Calculated properties

| Crystal | Case | Functional | Remark | Result |
|---|---|---|---|---|
| CH₂NCH₂* on Pt(111) | - | RPBE//rev-vdW-DF2 | the same calculation in rev-vdW-DF2 missed its lab check | reaction energy to form it from the gases CH₄, NH₃ and H₂ 3.28 eV |
| O-site F dopant in a-InGaZnO₄ (270 K/ps quench) | O site with bond lengths of 1.90, 2.04 Å (O–Ga) and 2.12, 2.30 Å (O–In) before defect formation, εF at the CBM, μ = ½E(F₂) and ½E(O₂) | DFT-HSE06 | a learned potential made the glass; not checked against measurements; one site in one model; includes a lasting rearrangement of the glass | E_form, charge state +1 -0.94 eV |
| CH3CH2O adsorbed on Ir(111) precovered with 1.9 (Cp) per nm² | 1.61 nm² cell | rev-vdW-DF2 | this method missed its lab check on clean surfaces; the layer has a lower arrangement that the search missed | reaction energy to form it from the gases CH₄, H₂O and H₂ 1.54 eV |
| Rh(cyclo[CCH2CH2CHCHCH2CH2CH]) adsorbed on Rh(211) precovered with 15.0 O per nm² | 1.07 nm² cell | rev-vdW-DF2 | this method missed its lab check on clean surfaces; the surface itself rearranges; the search may have missed a lower arrangement of the layer | formation energy (reference species: Rh(s), CH₄(g), H₂(g)) 7.54 eV |
| interstitial O near the interface of SiO₂ on Si₀.₇₅Ge₀.₂₅(001) strained to Si | 1.8 Å into the Si0.75Ge0.25 from interface 1, bonded to 2 Si at charge 0, bonded to 2 Si at charge -2, Fermi level at the VBM of Si0.75Ge0.25, against O2 molecules | HISS | one site in one model; the defect moves or rebonds away from this site; not checked against measurements | E_form(q = 0) -4.07 eV |
| Al(CH₃)Cl on θ-CuAl₂(101), Al/Cu termination | - | r²SCAN+rVV10//rev-vdW-DF2 | the same calculation in rev-vdW-DF2 missed its lab check | formation energy referenced to solid Al and gas-phase CH₄, HCl and H₂ -1.45 eV |
| V_O near the interface of orthorhombic Hf₀.₅Zr₀.₅O₂ with its (100) face on amorphous Al₂O₃ | 2.3 Å into the amorphous Al2O3 from interface 1, at a site bonded to 3 Al, Fermi level at the VBM of orthorhombic Hf0.5Zr0.5O2, against O2 molecules | HISS | one site in one model; not checked against measurements | E_form(q = +1) 2.69 eV; E_form(q = 0) 7.02 eV |
| interstitial H near the Ge(001)/SiO₂ interface | interface 2, depth 1.0 Å (a-SiO₂), coordinated by 1 O at charge +1 and by 1 Ge at charge -1, EF = Ge VBM, H₂ reference molecules | HISS | one site in one model; its rebonding leaves an atom further out short of a bond; its depth differs with its charge; not checked against measurements | E_form(q = -1) 1.62 eV |
| S on Si's site near the interface of pseudomorphic Si0.75Ge0.25 on Si(001) | 2.1 Å into the Si from interface 1, at a site bonded to 4 Si, Fermi level at the VBM of Si0.75Ge0.25, against orthorhombic S8 and Si | HISS | one site in one model; not checked against measurements | E_form(q = +2) 0.56 eV; E_form(q = +1) 0.90 eV; E_form(q = 0) 1.92 eV |
| Ge vacancy near the GeO₂/Ge(001) interface | Ge region, 2.1 Å from interface no. 1, 4 Ge in the site's first coordination shell, εF at the Ge valence band top, atoms exchanged with elemental Ge | DFT-HSE06 | one site in one model; the defect moves or rebonds away from this site; includes a wider rearrangement of the stack; not converged with the cell's size; not checked against measurements | E_form(q = 0) 1.52 eV; E_form(q = -1) 1.78 eV; E_form(q = -2) 2.23 eV |
| interstitial Cl in amorphous In-Ga-Zn oxide (In:Ga:Zn = 3:2:1) | at a site where it rests at charge -1 as a chloride ion, with Cl bonded to In at 2.48 Å, In at 2.60 Å, In at 2.77 Å, Fermi level at the conduction band minimum, against ½Cl2 | HISS | a learned potential made the glass; not checked against measurements; one site in one model | E_form, charge state -1 -1.00 eV |
| interstitial H atom in the vicinity of the a-La₂O₃/a-HfO₂ interface | host a-La₂O₃, depth from interface 1: 0.1 Å, bonded neighbors: 1 O at q = +1, 1 Hf and 2 La at q = -1, Fermi level: VBM of a-La₂O₃, reservoir: H₂ molecules | HISS | one site in one model; the H stays a proton, with its electrons on the stack's own atoms; not checked against measurements | E_form(q = 0) 1.29 eV |